DFT results

## Zr30CoIn4CBi18 (#157)
r2SCAN meta-GGA results
largest atomic magnetic moment: 0.74 μB
saturation magnetization: 0.00 T
unsigned degree of spin polarisation at EF: 0.00 %
min(E_non-FM) − EFM: -5.2 meV per magnetic atom